{"compound": "3C-SiC (space group F-43m) doped with 1.5×10²¹ cm⁻³ O occupying 3.12% of the C sites", "system": "periodic doping, neutral charge state, lattice vectors held at pristine r2SCAN values, 3m symmetry at the dopant, SOC off", "method": "LAK on r2SCAN geometries", "remark": "not checked against measurements; another form is close in energy, and other methods may prefer it", "Fermi level position above the conduction band edge of the undoped host in the rigid-band approximation (RBA) at the same electron count [eV]": 0.940, "D(EF) for rigid bands of the pure host at matched electron density [per eV per cm³]": 5.6e+21}
{"compound": "Ge-doped InGaZnO4 (R3m, 11.1% of Zn sites substituted, 1.4×10²¹ cm⁻³)", "system": "ordered uncharged dopants of point symmetry m, crystal with separate gallium and zinc layers, r2SCAN-optimized lattice of the undoped material, spin-orbit effects ignored", "method": "TASK on r2SCAN geometries", "remark": "not checked against measurements", "Fermi level position above the conduction band edge of the undoped host in the rigid-band approximation (RBA) at the same electron count [eV]": 1.793, "D(EF) for rigid bands of the pure host at matched electron density [per eV per cm³]": 3.1e+21}
{"compound": "α-Ga2O3 (R-3c) with Sn/(Sn+Ga) = 6.25% (2.6×10²¹ cm⁻³)", "system": "neutral dopants on a regular lattice, r2SCAN cell of the dopant-free crystal, SOC off", "method": "TASK on r2SCAN geometries", "remark": "not checked against measurements", "Fermi level position above the conduction band edge of the undoped host in the rigid-band approximation (RBA) at the same electron count [eV]": 1.726, "D(EF) for rigid bands of the pure host at matched electron density [per eV per cm³]": 3.1e+21}
{"compound": "cubic BN (F-43m) containing 2.7×10²¹ cm⁻³ substitutional Se on N sites (3.12% site fraction)", "system": "neutral dopants on a regular lattice, r2SCAN cell of the dopant-free crystal, SOC off", "method": "r²SCAN", "remark": "not checked against measurements; the Fermi level is uncertain", "Fermi level position with respect to the conduction band edge (EF − Ec) [eV]": 0.648}
{"compound": "cubic SrTiO3 (Pm-3m) containing 1.0×10²¹ cm⁻³ substitutional Ta on Ti sites (6.25% site fraction)", "system": "neutral dopants on a regular lattice, r2SCAN cell of the dopant-free crystal, SOC off", "method": "LAK on r2SCAN geometries", "remark": "not checked against measurements; forms that distort the whole host were lower", "Fermi level position above the conduction band edge of the undoped host in the rigid-band approximation (RBA) at the same electron count [eV]": 0.147, "D(EF) for rigid bands of the pure host at matched electron density [per eV per cm³]": 1.3e+22}
{"compound": "MgZnO2(Pmc21):F_O 3.12%, 1.3×10²¹ cm⁻³", "system": "ordered alloy, periodic array of neutral dopants, site beside 2 Mg and 2 Zn, at the undoped r2SCAN lattice, site symmetry m, no spin-orbit coupling", "method": "r²SCAN", "remark": "not checked against measurements; another form is close in energy, and other methods may prefer it", "Fermi level position with respect to the conduction band edge (EF − Ec) [eV]": 1.068}
{"compound": "γ-polytype InSe (R3m) where Si occupies 3.12% of the In sites, dopant density 5.3 × 10²⁰ cm⁻³", "system": "layered bulk, q = 0 dopants in a periodic supercell, site adjacent to 3 Se and 1 In on the +z side of its layer, cell fixed at the host r2SCAN+rVV10 lattice, dopant site 3m, spin-orbit coupling not included", "method": "LAK on r2SCAN+rVV10 geometries", "remark": "not checked against measurements; another form is close in energy, and other methods may prefer it", "Fermi level position above the conduction band edge of the undoped host in the rigid-band approximation (RBA) at the same electron count [eV]": 0.649, "D(EF) for rigid bands of the pure host at matched electron density [per eV per cm³]": 5.2e+21}
{"compound": "InAlP2 (P-4m2) with Te on 3.12% of the P sites (6.8×10²⁰ cm⁻³)", "system": "ordered alloy, periodic array of neutral dopants, at the undoped r2SCAN lattice, no spin-orbit coupling", "method": "HSE06 on r2SCAN geometries", "remark": "not checked against measurements", "Fermi level position above the conduction band edge of the undoped host in the rigid-band approximation (RBA) at the same electron count [eV]": 0.297, "D(EF) for rigid bands of the pure host at matched electron density [per eV per cm³]": 4.6e+21}
{"compound": "MgZnO2(Pmc21):Zr_Mg 6.25%, 1.3×10²¹ cm⁻³", "system": "ordered alloy, periodically repeated neutral dopants, lattice constants fixed at the undoped r2SCAN values, no SOC", "method": "LAK on r2SCAN geometries", "remark": "not checked against measurements", "Fermi level position above the conduction band edge of the undoped host in the rigid-band approximation (RBA) at the same electron count [eV]": 1.553, "D(EF) for rigid bands of the pure host at matched electron density [per eV per cm³]": 3.4e+21}
{"compound": "substitutionally In-doped w-CdSe (P6_3mc), In on 6.25% of the Cd sites, 1.1×10²¹ cm⁻³", "system": "periodically arranged neutral impurities, cell dimensions from r2SCAN+rVV10 for the undoped crystal, no spin-orbit interaction", "method": "r²SCAN", "remark": "not checked against measurements", "Fermi level referenced to the CBM in the charged, jellium-compensated undoped cell with as many conduction electrons [eV]": 1.508}
{"compound": "In2O3 (space group Ia-3) with 6.25% of the In atoms replaced by P (1.9×10²¹ cm⁻³)", "system": "ordered neutral dopants, site CN = 6 (O neighbors), undoped-host lattice (r2SCAN), site sym. 2, w/o SOC", "method": "r²SCAN", "remark": "not checked against measurements; the host is distorted throughout the cell; the Fermi level is uncertain", "Fermi level position with respect to the conduction band edge (EF − Ec) [eV]": 2.215}
{"compound": "bulk InSb (F-43m) in which 3.12% of the indium sites are occupied by tin (impurity density 4.5×10²⁰ cm⁻³)", "system": "periodically arranged neutral impurities, cell dimensions from r2SCAN+rVV10 for the undoped crystal, no spin-orbit interaction", "method": "r²SCAN", "remark": "not checked against measurements", "Fermi level position above the conduction band edge of the undoped host in the rigid-band approximation (RBA) at the same electron count [eV]": 0.942, "D(EF) for rigid bands of the pure host at matched electron density [per eV per cm³]": 2.6e+21}